formula & space group & theory & result \\
\hline
La3Ni4In4 & Immm & r2SCAN & plasma energy ħω_p 3.19 eV; RMS Fermi velocity 3.90 ×10⁵ m/s; product of resistivity and mean free path 19.6 ×10⁻¹⁶ Ω m²; minimum unscreened plasma frequency 2.52 eV; Drude plasma energy (maximum over directions) 3.94 eV; ρλ along the most favorable axis 13.3 ×10⁻¹⁶ Ω m² \\
tetragonal CsAg$_{7}$S$_{4}$ & P4/n & r2SCAN shifted to the HSE06 gap & refractive index in the long-wavelength limit 2.68; electronic dielectric constant 7.20; refractive index at 589 nm 3.07; zero-frequency electronic birefringence Δn(0) 0.065; birefringence Δn at 589 nm 0.207; lowest photon energy with direct absorption coefficient α$_{dir}$ ≥ 1 μm⁻¹ 1.43 eV \\
hexagonal CeAuGe & P6$_{3}$mc & r2SCAN & DOS at E$_{F}$ with SOC 0.22 per eV per atom \\
cubic Ba$_{12}$Ag$_{6}$Zn & Im$\bar{3}$ & r2SCAN & volume 43.4 A^3/atom \\
tetragonal Cs$_{5}$IBr$_{4}$ & I4/mmm & r2SCAN+rVV10 & valence-band separation E$_{v1}$ − E$_{v2}$ 0.00 eV \\
monoclinic NaLi$_{2}$PaS$_{4}$ & P2/m & r2SCAN & electron effective mass along [010] 4.8 m0; m$_{e}$* along [101] 6.5 m0 \\
orthorhombic La$_{2}$IrGa$_{3}$ & Fmmm & r2SCAN & DOS at E$_{F}$ with SOC 0.64 per eV per atom \\
tetragonal CaAl & I4/mmm & r2SCAN & plasma energy ħω_p 3.51 eV; RMS Fermi velocity 4.81 ×10⁵ m/s; product of resistivity and mean free path 20.1 ×10⁻¹⁶ Ω m²; minimum unscreened plasma frequency 3.03 eV; Drude plasma energy (maximum over directions) 4.30 eV; ρλ along the most favorable axis 13.7 ×10⁻¹⁶ Ω m² \\